Crystal  Symmetry  System  Theory  Remark  Result
LiGaO$_2$  I$\bar{4}$2d  neutral Li monovacancy, 32-atom cell  r²SCAN  -  mean radial shift ⟨Δr⟩ of the defect's first neighbours (negative if inward) 0.143 Å; maximum host-atom displacement 0.148 Å
cubic BAs  -  Pt incorporated on the B sublattice, 1 in 27  AM05  doubtful  total magnetization of the cell 0.070 μB; maximum spin magnetic moment on a single atom 0.017 μB